First-principles data

With r²SCAN+rVV10, we obtain for Rb15Ga(BF4)Br15 (space group R3m) a magnetic moment per atom of 0.00 Bohr magnetons per atom.